{"formula": "CdSn3Zn2O6", "sg": "No. 8", "xc": "r²SCAN+D3(BJ)", "unit cell dimension a [Å]": 14.17, "b [Å]": 5.406, "c lattice constant [Å]": 5.269}